First-principles data

At the GGA-PBEsol level, C40 niobium disilicide shows a density of states within about 0.2 eV of the Fermi level of 0.391 states/eV per atom.